DFT results

Within DFT-PBEsol, Mg3HgRhNi intermetallic (C2, no. 5) is found to have a mean separation ⟨d⟩ between magnesium and its 4 closest neighbors of 2.647 Å and a mean separation ⟨d⟩ between mercury and its 4 closest neighbors of 2.672 Å.

MgZnSi2O6 (I222) was studied in DFT-r2SCAN, where its mean separation ⟨d⟩ between magnesium and its 4 closest neighbors equals 1.927 Å.

Within DFT-HSE06, Mg2CdHgS2Se2 (Pmm2, no. 25) is found to have a mean separation ⟨d⟩ between magnesium and its 4 closest neighbors of 2.519 Å.